{"formula": "BaSc2Te4O12", "sg": "P-1, #2", "xc": "r2SCANh", "ion-clamped dielectric constant": 3.51, "min. optical phonon freq. (Γ point) [cm⁻¹]": -19, "wavenumber of the highest vibrational mode at the Brillouin zone center with TO–LO splitting [cm⁻¹]": 838}
{"formula": "Sb2TeS2", "sg": "R3m, #160", "xc": "HSE06", "calculated direct gap Eg^dir [eV]": 0.90}
{"formula": "Hf3YN4(0 2 1) slab", "sg": "Cmmm, #65", "xc": "PBEsol", "surface energy γ [J m⁻²]": 1.56}
{"formula": "rock-salt SrO", "sg": "Fm-3m, #225", "xc": "G0W0 with spin-orbit coupling", "calculated band-gap energy [eV]": 5.60, "experiment": "band gap 5.8 eV"}
{"formula": "PtFe3(10-11) slab", "sg": "P63/mmc, #194", "xc": "r2SCAN", "surface energy γ [J m⁻²]": 2.07}
{"formula": "Be2MgSe3", "sg": "Cc, #9", "xc": "a calculation of effective masses (r2SCAN on HSE06's structure, without spin-orbit coupling)", "energy separation between the CBM and the opposite-spin conduction band edge [eV]": 0.00, "energy of the next band above the CBM at the same k-point, relative to the CBM [eV]": 1.57, "minimum VB1–VB2 splitting over states near the VBM [eV]": 0.01, "effective hole mass mh* along the direction of smallest mass [m0]": 0.40, "hole effective mass in the heaviest direction [m0]": 1.58, "magnitude of the exchange splitting of the valence band edge [eV]": 0.00}
{"formula": "InPt2Ca2(1 1 -1) slab", "sg": "C2/c, #15", "xc": "r2SCAN", "vacuum work function [eV]": 3.31}
{"formula": "pyroxene-type GaBiO3", "xc": "HSE06", "calculated band-gap energy [eV]": 3.11}
{"formula": "Zn5Rb2As4", "sg": "Cmcm, #63", "xc": "HSE06", "calculated direct gap Eg^dir [eV]": 1.34}
{"formula": "V7P6O24", "sg": "P-1, #2", "xc": "r2SCAN", "G [GPa]": 59, "modulus of elasticity [GPa]": 151}
{"formula": "ordered Ba0.8Sr0.2O", "sg": "R-3m, #166", "xc": "r2SCANh, of the electrons alone, at long wavelengths", "optical birefringence": 0.000, "n": 1.914}
{"formula": "double perovskite Ca3TeO6", "xc": "r2SCAN+rVV10", "cell volume per atom [A^3/atom]": 12.8}
{"formula": "Al2Ga2SmCa", "sg": "Imm2, #44", "xc": "r2SCAN", "logarithmic average phonon frequency ω_log in r2SCAN [meV]": 15.7, "clean-limit London penetration depth (r2SCAN) [nm]": 58, "clean-limit coherence length (r2SCAN) [nm]": 272, "spread of SC gap Δ(k) over the FS, r2SCAN [%]": 21, "λep⟨(ħω)²⟩ with the r²SCAN functional [meV²]": 199}
{"formula": "SnRb2As2", "sg": "Ibam, #72", "xc": "HSE06", "calculated band-gap energy [eV]": 1.58}
{"formula": "Sc3AsTe3(1 0 0) slab", "sg": "Pm-3m, #221", "xc": "r2SCAN+rVV10", "surface energy γ [J m⁻²]": 0.54}
{"formula": "Sc5Ir2Ga5", "sg": "Immm", "xc": "r2SCAN", "G [GPa]": 67, "modulus of elasticity [GPa]": 167}